Simulation summary

When a Cl atom (in Cl4Ta; bonded to Ta; accepting an H bond from O; one of 4 alike) of the adsorbed product of the step O-H* + TaCl5 → O-TaCl4* + HCl on amorphous Ta2O5 with 4.7 OH groups/nm² (adsorbate coverage of 0.79 per nm²) is calculated with HSE06 ΔSCF on r²SCAN+rVV10 geometries (remark: not checked against measurements; one small patch, and a learned potential made the glass; the surface is metastable, as it has a lower form; the product may have lower forms), the core-level Cl 2p3/2 binding-energy shift relative to Cl bonded to Ta in gaseous TaCl5, a mean over 5 such atoms is -2.28 eV.

When Y on Hf's site in HfZrO4 (Pc) (polar orthorhombic phase, Hf and Zr in alternate (001) planes, charge +1, spin 1, about C1 symmetry, nucleus: O with 2 Zr at 2.06 to 2.36 Å, 1 Hf at 2.17 Å and 1 O at 2.29 Å, 2.8 Å from the atom with the most spin) is calculated with r²SCAN on HSE06 geometries (remark: a lower, rearranged state exists; the defect's images may have set the spin's place), the ¹⁷O quadrupolar coupling constant C_Q is -6.45 MHz and the ∫(ρ↑ − ρ↓) dV over the atom's Voronoi cell is 0.399 electrons.

We ran r2SCAN on In (I4/mmm, no. 139) (bct structure, shear on the (011) plane in the [11-1] direction, remaining stresses relaxed to zero) (remark: in r2SCAN the structure is unstable, or nearly so, even before it's strained) and found that its change in volume when sheared to 4.8% strain is 0.0 %.

We ran DD-r²SCAN on a pair made of a C substitutional on Si and a Ge substitutional on Si in β-N4Si3 (N↑ − N↓ equivalent to 0 μB at q = 0 and 1 μB at q = -1, higher-lying local minimum at q = 0) (remark: such values missed their lab check) and found that its optical ionization energy (vertical) for electron detrapping from charge -1 is 4.00 eV and its vertical emission energy for recombination of a valence band hole with the defect in charge state -1 is 2.95 eV.

When a Ru substitutional on Ga in zinc-blende GaP (charge -1, spin 1, about C3v symmetry, nucleus: P with 4 Ga at 2.36 to 2.38 Å, 5.98 Å from the atom with the most spin, mean of 3 alike) is calculated with r²SCAN on HSE06 geometries (remark: the ground state is unsure; the isotropic part lacks core polarization), the isotropic hfcc a(³¹P) is 15.8 MHz and the dipolar ³¹P hyperfine coupling T (A∥ = A_iso + 2T) is 1.17 MHz.

We ran ωB97X-D3(BJ) on the reactant adduct in the vapor-phase protolysis step AlH(CH3)(NH2) + NH3 → AlH(NH2)2 + CH4 (calculated as a singlet) and found that its S − S(separated reactants) at 298 K and 1 bar is -128.9 J/(mol K) and its net Hirshfeld charge on the first reactant moiety is -0.30 e.

We ran HSE06 on near-interface V_N, Si3N4 on the polar faces of Al0.25Ga0.75N (5.9 Å into the Al0.25Ga0.75N from interface 2, the N face, (000-1), of Al0.25Ga0.75N against Si3N4, total charge +1, reaction: the N vacancy + H2 → 2 H on its cations) (remark: one path at one site in one model; not checked against measurements) and found that its reverse barrier is 2.17 eV.

We ran r2SCAN on C on Al's site next to Ca on Al's site in alpha-Al2O3 (R-3c) (charge -2) (remark: such values missed their lab check) and found that its initial-state O 1s core-level binding-energy shift relative to the perfect crystal (single atom 2.9 Å from the defect center, lower value of the 2 inequivalent sites at that distance) is -1.89 eV, its initial-state ΔE_B(O 1s) w.r.t. perfect crystal (one atom at r = 2.9 Å from defect center, higher-valued of 2 site types at this r) is -0.36 eV, its O 1s binding energy shift relative to defect-free bulk in the initial-state approximation (single atom 3.2 Å from the defect centre) is -1.06 eV, its O 1s binding energy shift relative to defect-free bulk in the initial-state approximation (single atom 3.3 Å from the defect centre) is -1.75 eV, its O 1s binding energy shift relative to defect-free bulk in the initial-state approximation (single atom 3.7 Å from the defect centre) is -1.36 eV and its O 1s binding energy shift relative to defect-free bulk in the initial-state approximation (single atom 4.0 Å from the defect centre) is -1.27 eV.